Simulation summary

At the DFT (PBE) level, the Co-Ag compound CoAg (R3̄m) (under 3 GPa) shows a net magnetic moment of 0.86 μB/atom.
According to vdW-DF-cx, the Ru-Mn-Pt-Ni compound RuMnPtNi (Pmmm) has a net magnetic moment of 0.69 μB/atom.
According to DFT (PBE), MnGeO₄ (Cmmm) (shear strain of +1.5% between the [001] and [010] directions) has a net magnetic moment of 0.00 μB/atom.
According to HSE06 hybrid DFT, Sr₂WMoO₆ (strontium tungsten molybdenum oxide) (Fm3̄m) has a net magnetic moment of 0.20 μB/atom.
At the DFT (PBE) level, the Mn-Fe-Co compound MnFe₂Co (Pmmm) (remark: doubtful) shows a net magnetic moment of 0.64 μB/atom.
At the PBE+U level, Ag₂Pb₂Fe₃O₆ (silver lead iron oxide) (C2/m) shows a net magnetic moment of 0.00 μB/atom.
According to DFT-LDA, TiTaRuCo (Pmmm) has a net magnetic moment of 0.27 μB/atom.
At the DFT-LDA level, a sheet of Zr2MoTiSe8 shows a net magnetic moment of 0.00 μB/atom.
At the DFT (PBE) level, IrCo2Ni (R-3m) (remark: not the ground state) shows a net magnetic moment of 1.14 μB/atom.
According to PBE+U, Ga₄Ni₃B₃O₁₅ (P1) has a net magnetic moment of 0.12 μB/atom.
According to DFT (PBEsol), Mn₂Na₂AsSb (P4mm) ((001) biaxial strain, ε = -0.75%) has a net magnetic moment of 0.00 μB/atom.
At the DFT (PBE) level, gupeiite (Fe₃Si) (under 5 GPa) shows a net magnetic moment of 1.23 μB/atom. As measured, Fe3Si (DO3, Fm-3m) at ambient pressure has a saturation moment per atom of 1.2 μB (extrapolated to 0 K).
At the DFT-LDA level, the Ru-Fe compound RuFe₆ (C2/m) (ε_[010] = +3%, uniaxial) shows a net magnetic moment of 2.02 μB/atom.
At the SCAN level, Ca₃FeN₃ (calcium iron nitride) (P6₃/m) shows a net magnetic moment of 0.00 μB/atom.
At the mBJ level, Sr₂NiWO₆ (strontium nickel tungsten oxide) (Fm3̄m) (using the Ba₂NiWO₆ cell parameters) shows a net magnetic moment of 0.20 μB/atom.
At the DFT (PBEsol) level, CuZnCr4O8 (I-4m2) (+3.6% biaxial strain in the (100) plane, other dimensions held) shows a net magnetic moment of 0.01 μB/atom.
At the PBE+U level, Na₂NiF₄ (sodium nickel fluoride) (Pbam) shows a net magnetic moment of 0.29 μB/atom.
According to vdW-DF2, MnZn3 (P4/mmm) has a net magnetic moment of 0.00 μB/atom.
At the r2SCAN meta-GGA level, CrMg₂NO₆ (Cmcm) shows a net magnetic moment of 0.00 μB/atom.
At the r2SCAN meta-GGA level, MnCoNi2 (Pmmm) shows a net magnetic moment of 0.00 μB/atom.
At the DFT (PBEsol) level, a nanosheet of CoClI shows a net magnetic moment of 0.86 μB/atom.
According to DFT-LDA, Co₇Ge₄ (cobalt germanide) (P6̄m2) ((0001) biaxial strain, ε = +1.5%) has a net magnetic moment of 0.22 μB/atom.
According to DFT (PBE), TiBiSc₂O₆ (titanium bismuth scandium oxide) (R3) (using the TiBiFe₂O₆ cell parameters) has a net magnetic moment of 0.10 μB/atom.
According to PBE+D3(BJ), CuSn₃O₄ (copper tin oxide) (Pmm2) (under 4.5 GPa) has a net magnetic moment of 0.02 μB/atom.